We ran DFT (r2SCAN) on bcc Mo(100) with 8.2 C atoms per nm², deposited at random and annealed (mean of 2 samples, 159 Å² surface cell) (remark: not checked against measurements; the bare face reconstructs in this cell) and found that its fraction of reflected electrons with conserved in-plane wavevector is 0.42 and its fraction of electrons undergoing interband reflection is 0.40.